4H-SiC (space group P63mc), Cr on Si's site, 4H polytype, charge +1, spin 1/2, on the hexagonal site of Si, about C1 symmetry, nucleus: Si with 4 C at 1.87 to 1.91 Å, 3.1 Å from the atom with the most spin, the higher in isotropic coupling's size of 2 such | DFT-HSE06 (remark: the isotropic part lacks core polarization) | ²⁹Si a_iso: -17.1 MHz | anisotropic ²⁹Si hyperfine constant b (A∥ = a + 2b): -2.00 MHz
Si, Al substitutional adjacent to a N substitutional (Al_Si–N_Si), charge -1, spin 1/2, about Cs symmetry, nucleus: Si with 4 Si at 2.35 to 2.36 Å, 3.75 Å from the atom with the most spin, mean of 2 alike | r2SCAN on HSE06 geometries (remark: the isotropic part lacks core polarization) | ²⁹Si a_iso: -36.7 MHz | anisotropic ²⁹Si hyperfine constant b (A∥ = a + 2b): -3.95 MHz
α-quartz SiO2 (space group P3221), As on Si's site next to Ge on Si's site, charge 0, spin 1/2, about C1 symmetry, nucleus: Si with 4 O at 1.61 to 1.62 Å, 3.18 Å from the atom with the most spin | DD-PBE0 on HSE06 geometries (remark: this charge is never the stable one; the isotropic part lacks core polarization) | ²⁹Si a_iso: -18.3 MHz | anisotropic ²⁹Si hyperfine constant b (A∥ = a + 2b): -1.32 MHz
β-Si3N4, C-for-N substitution adjacent to a missing N atom (C_N–v_N), charge -1, spin 1/2, on the N site with 3 Si at a mean 1.73 Å and the N site with 3 Si at a mean 1.74 Å, about Cs symmetry, nucleus: Si with 3 N at 1.75 to 1.77 Å, with the most spin | PBEsol on HSE06 geometries (remark: the isotropic part lacks core polarization) | ²⁹Si a_iso: -797 MHz | anisotropic ²⁹Si hyperfine constant b (A∥ = a + 2b): -41.4 MHz